First-principles data

## polar orthorhombic HfO2 (space group 29) with a cation-site Ti fraction of 6.25%, (001) layer under equibiaxial strain of -1%, one Hf30Ti2O64 special quasi-random cell, domain-wall-free polarization reversal through the tetragonal phase
r²SCAN results
remark: not checked against measurements
switching barrier: 87.4 meV per formula unit
energy of the reversed state relative to the start, with the dopants left in place: 2.1 meV per formula unit
spontaneous polarization (half the charge switched along c): 55.6 μC/cm²

## polar orthorhombic ZrO2 (space group 29) with cation-site Sr at 3.12% and compensating O vacancies on 1.56% of the O sublattice, (111) layer under equibiaxial strain of +1%, one Zr31SrO63 special quasi-random cell, domain-wall-free switching through Pbcm with oxygen displaced across the cation layers
r²SCAN results
remark: not checked against measurements
switching barrier: 144.3 meV per formula unit
energy of the reversed state relative to the start, with the dopants left in place: -0.2 meV per formula unit
spontaneous polarization (half the charge switched along c): 67.7 μC/cm²

## polar orthorhombic (Pca21) HfO2 with Sn on 3.12% of the cation sites, stress-free, one quasi-random Hf31SnO64 cell, uniform polarization reversal through the tetragonal structure
r²SCAN+rVV10 results
remark: not checked against measurements
switching barrier: 83.8 meV per formula unit
energy of the reversed state relative to the start, with the dopants left in place: 0.0 meV per formula unit
spontaneous polarization (half the charge switched along c): 53.4 μC/cm²

## polar orthorhombic (Pca21) Hf0.5Zr0.5O2 with Ca on 3.12% of the cation sites, compensating vacancies on 1.56% of the O sites and uncompensated vacancies on 1.56% of the O sites, stress-free, one quasi-random Zr16Hf15CaO62 cell, uniform polarization reversal with the polar and spacer layers swapping roles
HSE06 on r²SCAN+rVV10 geometries results
remark: not checked against measurements
switching barrier: 50.1 meV per formula unit

## polar orthorhombic ZrO2 (space group 29) with cation-site Co at 6.25% and compensating O vacancies on 3.12% of the O sublattice, zero stress, single Zr30Co2O62 SQS cell, homogeneous polarization switching with polar and spacer layers interchanged
GGA-PBEsol results
remark: not checked against measurements
switching barrier: 45.2 meV per formula unit
energy of the reversed state relative to the start, with the dopants left in place: 40.9 meV per formula unit
spontaneous polarization (half the charge switched along c): 45.5 μC/cm²

## polar orthorhombic Hf0.5Zr0.5O2 (space group 29) with cation-site Gd at 6.25% and compensating O vacancies on 1.56% of the O sublattice, (111) film, εxx = εyy = -1%, single SQS cell (Hf15Zr15Gd2O63), lowest unconstrained switching pathway found, 32 f.u. switched
GGA-PBEsol results
remark: not checked against measurements
switching barrier: 40.0 meV per formula unit

## wurtzite GaN alloyed with Zn and Ta at 16.7% and 8.33% of the cation sites, respectively, stress-free, single Ga36Zn8Ta4N48 special quasirandom structure, lowest-barrier path found without constraints for polarization reversal in 48 formula units
HSE06 on r²SCAN+rVV10 geometries results
remark: not checked against measurements
switching barrier: 100.9 meV per formula unit

## Mg-doped wurtzite ZnO with Mg on 16.7% of cation sites, (0001) film, εxx = εyy = +2%, single SQS cell (Zn40Mg8O48), lowest unconstrained switching pathway found, 48 f.u. switched
r²SCAN results
remark: not checked against measurements
switching barrier: 50.4 meV per formula unit

## o-HfO2 (Pca2₁, polar), (111) thin film, +1% biaxial misfit strain, collective polarization reversal with the roles of the polar and spacer layers interchanged
GGA-PBEsol results
remark: not checked against measurements
switching barrier: 78.2 meV per formula unit
spontaneous polarization (half the charge switched along c): 52.1 μC/cm²

## HfO2 (polar orthorhombic, Pca2_1) co-doped with Y on 3.12% and Sc on 3.12% of cation sites, with charge-compensating vacancies on 1.56% of the O sublattice, no applied stress, one quasirandom Hf30YScO63 supercell, single-domain homogeneous reversal by way of the T phase (P4_2/nmc)
HSE06 on r²SCAN+rVV10 geometries results
remark: not checked against measurements
switching barrier: 62.7 meV per formula unit

## O-deficient orthorhombic Pca2_1 HfO2 with uncompensated vacancies on 1.56% of the O sites, (001) film at +2% biaxial strain, Hf32O63 cell, uniform polarization reversal with oxygen crossing the cation planes, through Pbcm
DFT-LDA results
remark: not checked against measurements
switching barrier: 142.1 meV per formula unit
energy of the reversed state relative to the start, with the dopants left in place: 0.0 meV per formula unit
spontaneous polarization (half the charge switched along c): 67.5 μC/cm²

## polar orthorhombic ZrO2 (space group 29) with a cation-site Ti fraction of 6.25%, (001) layer under equibiaxial strain of 0%, one Zr30Ti2O64 special quasi-random cell, domain-wall-free switching through Pbcm with oxygen displaced across the cation layers
DFT-LDA results
remark: not checked against measurements
switching barrier: 119.6 meV per formula unit
energy of the reversed state relative to the start, with the dopants left in place: 0.2 meV per formula unit
spontaneous polarization (half the charge switched along c): 66.7 μC/cm²